First-principles data

Task: estimate the r²SCAN result for monoclinic ordered In₀.₅Sc₀.₂₅Al₀.₂₅N in Cm.
Answer: shortest distance from Sc to its first shell of neighbours 2.051 Å and longest distance from Sc to its first shell of neighbours 2.161 Å